Calculated properties

B2 Ni1 Ru1 Y1 (I$\bar{4}$m2) / DFT-r2SCAN / ρ × λ (worst axis) 22.0 ×10⁻¹⁶ Ω m²
Ba4PdBi (C2/c) / DFT-r2SCAN / ρ × λ (worst axis) 92.5 ×10⁻¹⁶ Ω m² / charge-current spin polarization P$_{j}$ 4 %
Co3 Ir1 La2 Si4 (P$\bar{4}$m2) / DFT-r2SCAN / ρ × λ (worst axis) 25.4 ×10⁻¹⁶ Ω m²
S8 Zr5 (R$\bar{3}$m) / DFT-r2SCAN / ρ × λ (worst axis) 25.4 ×10⁻¹⁶ Ω m²
Ge2 Ir1 Pr1 (Immm) / DFT-r2SCAN / ρ × λ (worst axis) 47.2 ×10⁻¹⁶ Ω m²
C14 NbMn$_{2}$ / DFT-r2SCAN / ρ × λ (worst axis) 26.4 ×10⁻¹⁶ Ω m²
Co5 Ru1 (Amm2) / DFT-r2SCAN / ρ × λ (worst axis) 11.3 ×10⁻¹⁶ Ω m² / charge-current spin polarization P$_{j}$ 34 %
Co3 Cr1 Ti4 (P4/mmm) / DFT-r2SCAN / ρ × λ (worst axis) 26.7 ×10⁻¹⁶ Ω m² / charge-current spin polarization P$_{j}$ 32 %
Au3 Cu2 (I4/mmm) / DFT-r2SCAN / ρ × λ (worst axis) 10.3 ×10⁻¹⁶ Ω m²
Al5 Pd3 Y2 (Cmc2$_{1}$) / DFT-r2SCAN / ρ × λ (worst axis) 78.2 ×10⁻¹⁶ Ω m²
Br1 I2 Ru1 (Amm2) / r2SCAN+rVV10 / ρ × λ (worst axis) 873 ×10⁻¹⁶ Ω m²
Ga1 N2 Ti4 (Cmcm) / DFT-r2SCAN / ρ × λ (worst axis) 35.4 ×10⁻¹⁶ Ω m²
Ru2 Ti3 Zr1 (P4/mmm) / DFT-r2SCAN / ρ × λ (worst axis) 20.3 ×10⁻¹⁶ Ω m²
Ru1 Zr3 (P4/mmm) / DFT-r2SCAN / ρ × λ (worst axis) 15.6 ×10⁻¹⁶ Ω m²
Nb1 Pd6 W1 (Pmm2) / DFT-r2SCAN / ρ × λ (worst axis) 28.6 ×10⁻¹⁶ Ω m²
Ba1 Cu1 Ir1 Rh1 (R3m) / DFT-r2SCAN / ρ × λ (worst axis) 157 ×10⁻¹⁶ Ω m² / charge-current spin polarization P$_{j}$ 14 %